DFT results

| compound | space group | system | method | result |
|---|---|---|---|---|
| CS2 (carbon disulphide) | No. 136 | +2.25% biaxial strain parallel to (001), zero out-of-plane strain | r2SCAN+D3(BJ) | total energy per atom referenced to zero strain 0.819 meV/atom; average of the two in-plane principal stresses (tension taken as positive) 0.202 GPa |
| Ag2CO3 | P21/m | +2% uniaxial strain along [001], other dimensions held | r²SCAN | total energy per atom referenced to zero strain 1.402 meV/atom; axial stress under uniaxial loading (tensile positive) 2.183 GPa |
| ordered Rb1.5K0.5ZnPb | No. 6 | (001) biaxial strain, ε = -2.25% | GGA-PBEsol | total energy per atom referenced to zero strain 1.595 meV/atom; average of the two in-plane principal stresses (tension taken as positive) -0.274 GPa |
| Mn2AgAl3 | P4/mmm | -3% uniaxial strain along [001] | GGA-PBEsol | total energy per atom referenced to zero strain 1.817 meV/atom; axial stress under uniaxial loading (tensile positive) -1.354 GPa |
| As4 Be1 Mg1 Si2 | No. 82 | (001) biaxial strain, ε = -1% | MACE-MPA-0 (machine-learned potential) | total energy per atom referenced to zero strain 1.200 meV/atom; average of the two in-plane principal stresses (tension taken as positive) -0.885 GPa |
| alpha-nitrogen | No. 205 | uniaxially strained by -1.2% along [110] | rev-vdW-DF2 | total energy per atom referenced to zero strain -0.108 meV/atom; axial stress under uniaxial loading (tensile positive) -0.028 GPa |
| low quartz (silicon dioxide) | - | [0001]–[11-20] shear strain: +1.5% | GGA-PBEsol | total energy per atom referenced to zero strain 0.473 meV/atom; shear stress 0.796 GPa |
| C4H10N4O2 | No. 14 | [010]–[001] shear strain: +3.6% | r2SCAN+D3(BJ) | total energy per atom referenced to zero strain 0.291 meV/atom; shear stress 0.366 GPa |